Zr8N3O2 (C2/m); DFT (PBEsol); cell volume per atom 14 Å3/atom
orthorhombic Ba$_{4}$HfZrO$_{8}$ (Cmmm); ωB97X (remark: doubtful: the k-points may have missed a band edge, or a crossing of bands); theoretical VBM–CBM gap 9.9 eV